Calculated properties

tetragonal LuScIn₂N₄ in No. 139, at 8 gigapascals by PET-OMAD-S (machine-learned potential) → volume per atom 11.8 Å^3/atom
triclinic Ru₃As₇P₅ in No. 1, ε = +3% along [010], all other strain components zero by HSE06 → theoretical minimum direct energy gap 1.766 eV
monoclinic PbZrO₃ in No. 11 by r2SCAN → theoretical Eg 3.33 eV
triclinic WCu in No. 2 by r2SCAN → volume per atom 13.9 Å^3/atom
Ta6CN5 in P-31m by PET-MAD-S 1.6 (machine-learned potential) → lowest zone-center optical phonon frequency (negative if imaginary) 124.7 cm⁻¹
monoclinic ordered In₀.₅Al₀.₅Cl₃ in No. 5, biaxial ε∥ = +0.5%, (001) plane by rVV10 → strain energy Es 0.269 meV atom⁻¹, mean in-plane stress (negative in compression) 0.347 GPa
tetragonal Pt₂MgGa in No. 123, lattice fixed to that of Pt₂AgGa by HSE06 → average DOS within approximately ±0.2 eV of the Fermi level 0.196 states/eV per atom, avg. Fermi velocity vF 9.978 10⁵ m/s
cubic LiAg₃HfSe₄ in No. 215 by TM → volume per atom 25.1 Å^3/atom
cubic NbNiCuIn in No. 216 by r2SCAN → mass density 9.219 g/cm^3, mean nearest-neighbour distance 2.682 Å, cell parameter a 6.195 Å, average of the 8 shortest interatomic distances from the Nb site 2.682 Å
orthorhombic B₃PAsSb in No. 44, at 3 gigapascals by mBJ → theoretical Eg 1.10 eV
tetragonal RbLiZnO₂ in No. 119 by PBEsol+D3 → ΔEf -1.61 eV atom⁻¹
rock salt TiC in No. 225, +1.5% axial strain in the [001] direction by AM05 → basal-plane ρλ 23.33 10⁻¹⁶ Ω m², out-of-plane (c-axis) ρλ product 23.03 10⁻¹⁶ Ω m², strain energy Es 3.172 meV atom⁻¹, σ_uniaxial (tensile > 0) 6.954 GPa
orthorhombic ordered CdS₀.₂Te₀.₈ in No. 44 by PBEsol (remark: without LO-TO splitting) → maximum zone-center phonon frequency (no LO-TO splitting) 260 cm⁻¹
rhombohedral ordered Sn₀.₁₂₅Si₀.₈₇₅ in No. 146, biaxial ε∥ = +3%, (0001) plane by LDA → volume per atom 19.9 Å^3/atom
monoclinic Cu₂CdSiSTe₂Se in No. 8, strained +1.2% in shear between [100] and [010] by r²SCAN+SOC → theoretical Eg 0.59 eV
Heusler MnPd2Ge in Fm-3m by optB86b-vdW → ΔEf -0.29 eV atom⁻¹
monoclinic Ca₂Hf₃O₈ in No. 12, strained +2.25% in shear between [100] and [010] by PBEsol (remark: without LO-TO splitting) → maximum zone-center phonon frequency (no LO-TO splitting) 648 cm⁻¹
cubic PdAlSb in No. 216 by PBEsol → volume per atom 19.7 Å^3/atom
cubic PtTe₂ in No. 205 by r2SCAN (remark: doubtful: the k-mesh, or the interpolation on it, may be too coarse) → isotropically averaged linear thermal expansion coefficient (TEC) at 300 K 12.27 ppm/K, Grüneisen coefficient at a temperature of 300 K 2.172 [experiment: PtTe2 (Cd(OH)2 type, P-3m1): linear thermal expansion coefficient = 5.8 10⁻⁶/K (powder, along a, 293 to 1143 K, high-temperature X-ray diffraction)]
orthorhombic ScIn₂N₃ in No. 36 by r2SCAN → mass density 5.784 g/cm^3, mean nearest-neighbour distance 2.127 Å, cell parameter a 3.543 Å, b-axis lattice constant 18.31 Å, unit cell dimension c 5.605 Å, average of the 4 shortest interatomic distances from the In site 2.162 Å
CoO in Cmc21 by SCAN+rVV10 → total magnetic moment per atom 0.00 μB/atom
monoclinic BiGaO₃ in No. 8 by r2SCAN → theoretical Eg 2.61 eV
trigonal ordered AlP₀.₅Sb₀.₅ in No. 156, biaxial ε∥ = +1%, (0001) plane by r2SCAN → lowest zone-center optical phonon frequency (negative if imaginary) 76.86 cm⁻¹
orthorhombic Li₂GeSe₂Te in No. 44 by r2SCAN → reciprocal of the direction-averaged inverse hole effective mass 0.500 m0